Crystal & System & Functional & Remark & Quadrupole coupling C_Q of ¹⁷O [MHz] & Field-gradient asymmetry η \\
\hline
InGaZnO$_{4}$ (amorphous, quench rate = 270 K/ps) & O atom (bonded to 1 In and 3 Zn; 2.71 Å from the defect) at an O vacancy holding two H (charge 0; as two H on metals; the missing O was bonded to 2 In, 1 Ga and 1 Zn; nearest metals Ga at 1.8 Å, In at 2.2 Å, In at 2.3 Å, Zn at 2.3 Å and In at 3.6 Å) & DFT-r2SCAN & such values missed their lab check; a learned potential made the glass & 3.01 & 0.23 \\